Computed values

| Crystal | Symmetry | Case | Theory | Remark | HR factor, q = -1, starting at the q = 0 geometry |
|---|---|---|---|---|---|
| alpha-quartz SiO2 | P3221 | As on Si's site next to interstitial H, net spin 0 μB at charge 0 and 1 μB at charge -1 | r²SCAN | it has rearranged away from the named sites; one charge is never the lowest (negative U); one vibration describes it poorly; from an extrapolated curve; such values missed their lab check | 110 |